First-principles data

formula, space group, system, method, remark, result
Ti3Mn2Fe, P4/mmm, -3% biaxial strain in the (001) plane, DFT (PBEsol), -, strain normal to the (001) plane 2.003 %
MgHg4STe4, I-4m2, -, DFT (r2SCAN), without LO-TO splitting, top optical phonon 270 cm-1
calcium silver germanide (CaAg2Ge2), I4/mmm, on the lattice of CaNi2Ge2, DFT (r2SCAN), -, mean distance to the nearest neighbour 2.478 Å; mean distance from the Ag site to its 4 nearest neighbours 2.458 Å
cesium potassium thallium chloride (CsK2TlCl4), P2/m, -, hybrid DFT (HSE06), -, calculated band gap 5.10 eV
yttrium nickel silicide (YNi4Si), Cmmm, -, hybrid DFT (HSE06), -, density of states within about 0.2 eV of the Fermi level 0.431 states/eV per atom
BaSrTa2O6, P4/mmm, +2.4% shear strain between [001] and [110], DFT (PBEsol), -, electron-phonon coupling constant λ 0.232; electrons' mean free path at 300 K 16.12 nm
ordered Si0.5Ge0.1Sn0.4, I-4m2, at 2 GPa, DFT (PBEsol), without LO-TO splitting, top optical phonon 371 cm-1
molybdenum monophosphide (MoP), Fm-3m, -, DFT-LDA, -, energy of formation -0.08 eV/atom
Ir-Sn-Pb compound Ir3SnPb2, R32, -, DFT (r2SCAN), -, density 14.99 g/cm³; mean distance to the nearest neighbour 2.720 Å; lattice constant a 7.075 Å; lattice constant c 17.01 Å; mean distance from Sn to its 6 nearest neighbours 2.708 Å; mean distance from Pb to its 6 nearest neighbours 2.774 Å
YCo2SiAs, Fmm2, -, DFT (r2SCAN), -, net moment 0.29 μB/atom
vanadium tungsten molybdenum silicide (VW2MoSi8), P4/mmm, -, DFT (PBEsol), -, energy of formation -0.51 eV/atom
Mn2Ge, P63/mmc, "+1% biaxial strain in the (0001) plane, other dimensions held", rev-vdW-DF2, -, net moment 1.43 μB/atom